Au3 Pt1, (11-20) thin film, about 7 Å thick ({110} on the underlying cubic axes), with Li for the outermost Au | DFT (PBEsol) | E_vac − EF: 3.42 eV
Ca2AuO2Br (R-3m), neutral Au vacancy, 24-atom cell | HSE06 hybrid DFT | calculated widest band gap in the vicinity of the Fermi level: 3.123 eV | calculated HOMO-LUMO gap: 0.028 eV | total magnetic moment per cell: 1 Bohr magnetons | largest single-site spin moment (m_max): 0.481 Bohr magnetons
Al1 Ga2 In1 P4 (P3m1), neutral missing gallium atom (site 1 of 2), 32-atom cell, from the pure elements | rSCAN (remark: doubtful: it includes the strain energy of another functional's geometry) | formation energy: 4.59 eV
Co4 Cu1 Ru3 (Cm) | PET-OMat-S (machine-learned potential) | V/N: 12.2 Å3/atom
Li3Hg2In3Se3S5 (P1) | r2SCAN meta-GGA | ΔEf: -0.89 eV per atom
MoAl4 (I4/m), (110) surface, 9.3 Å film | PBEsol+DMFT | long-time d-shell moment in the paramagnet (maximum over sites): 0.201 Bohr magnetons | largest instantaneous d-electron local moment: 1.715 Bohr magnetons | quasiparticle mass enhancement: 1.119
Cu8 Ru3 (C2/m), manganese-for-ruthenium substitution (next to 11 Cu and 1 Ru), 1 in 9 | MACE-MPA-0 (machine-learned potential) | substitution energy: -0.98 eV
Al1 Pd1 Rh1 Zr1 (100) surface (I-4m2), 6.2 Å film | SCAN+rVV10 (remark: doubtful: it includes the strain energy of another functional's geometry) | γ_surf: 2.09 J m-2
Gd3 O6 Y1 (R-3), nitrogen-for-oxygen substitution (site 2 of 2), 4.17% N | DFT (PBEsol) (remark: doubtful) | lattice parameter along the a axis: 9.652 Å | c: 11.37 Å | avg. dopant–NN distance (4 neighbors): 2.342 Å | per-atom volume change ΔV/V0: 0.261 %
In8 P5 Sb3 (Cm), neutral antimony-on-phosphorus antisite defect (site 1 of 5), 32-atom cell, from the pure elements | r2SCAN meta-GGA | formation energy: 0.47 eV
Mo1 Nb1 Ta1 W1 (F-43m) | DFT (PBEsol) | bulk modulus B0: 250 GPa
Al4 Ca1 Pt1 (110) surface (Cmcm), 12.1 Å film | vdW-DF-cx | calculated band gap: 0.00 eV
Cu1 F1 Se1 Sr1 (100) surface (P4/nmm), 8.0 Å film | DFT-LDA | ionisation energy: 4.09 eV
C4 Ta1 Ti7 (R3m), zirconium-for-tantalum substitution, 1 in 4 | vdW-DF3-opt2 | N(E) within ~0.4 eV of EF: 0.579 states/eV per atom
AgAuSn8 (C222) | DFT-LDA (remark: doubtful: it includes the strain energy of another functional's geometry) | ΔEf: -0.05 eV per atom
wurtzite MgTe (P63mc), Y substituting for Mg, 1 in 24 | mBEEF | total magnetic moment per cell: 1 Bohr magnetons | largest single-site spin moment (m_max): 0.527 Bohr magnetons
BaScAuSe3 (P21/m), neutral Au-on-Sc antisite, 24-atom cell, from the pure elements | r2SCAN+SOC (remark: doubtful: it includes the strain energy of another functional's geometry) | formation energy: 6.12 eV
Ga1 Ni1 Sc1 (Imma) | DFT (PBEsol) | N(E) within ~0.4 eV of EF: 0.726 states/eV per atom
Al8P7As (Amm2), neutral As interstitial, 32-atom cell, from the pure elements | DFT-LDA (remark: doubtful: it includes the strain energy of another functional's geometry) | formation energy: 3.26 eV
C3 Nb2 V1 W1 (R3m), neutral missing carbon atom (site 3 of 3), 28-atom cell | HSEsol | N(E) within ~0.4 eV of EF: 0.424 states/eV per atom
Y2ScAu (Imm2), (100) surface, 7.1 Å film | r2SCAN meta-GGA | γ_surf: 1.22 J m-2
Al1 Cu6 Ni1 (P4/mmm), gold-for-copper substitution (next to 2 Al, 8 Cu and 2 Ni), 1 in 24 | SG4 (remark: doubtful: it includes the strain energy of another functional's geometry) | substitution energy: -0.06 eV
Ge3 Mo4 V1 (101) surface (I4/mcm), 6.5 Å film | DFT (PBEsol) | γ_surf: 2.14 J m-2
Y3RhNi (P21/m), (010) surface, 5.9 Å film | HISS (remark: doubtful: it includes the strain energy of another functional's geometry) | γ_surf: 1.10 J m-2
O6 Ra2 Sb1 Sc1 (Fm-3m) | HSE06 hybrid DFT | ΔEf: -2.66 eV per atom
Cd3 S1 Se1 Te2 Zn1 (Pm) | SevenNet-l3i5 (machine-learned potential) | bulk modulus B0: 43 GPa
Ca1 Co2 Sb2 (I4/mmm) | r2SCAN meta-GGA | ΔEf: -0.32 eV per atom
Bi1 Cl1 Te1 (P63mc) | r2SCAN+D3(BJ) | V/N: 33.1 Å3/atom
Mo1 Nb4 Ta4 (110) surface (I4/mmm), 13.8 Å film | HSE12 | E_vac − EF: 4.88 eV
CoPd3 (C2/m) | PBEsol+DMFT | long-time d-shell moment in the paramagnet (maximum over sites): 1.838 Bohr magnetons | largest instantaneous d-electron local moment: 2.040 Bohr magnetons | quasiparticle mass enhancement: 3.254
Co1 Ru1 Sc1 Zr1 (110) surface (F-43m), 8.9 Å film | HSE06 hybrid DFT | calculated band gap: 0.00 eV
Cr1 Mn2 Si1 (110) surface (P4/mmm), 7.9 Å film | MACE-MPA-0 (machine-learned potential) | γ_surf: 1.94 J m-2